K2BaMgP2O8 (space group P-3m1) by PET-OMat-S+D3(BJ) (machine-learned potential) → mean atomic volume 13.3 A^3/atom
chalcopyrite MgSiN2 by PBEsol → lowest zone-centre optic mode frequency (negative when imaginary) 292.0 cm^-1, average ε∞ 4.482, n∞ (orientational average) 2.117, Δn (ne − no) 0.077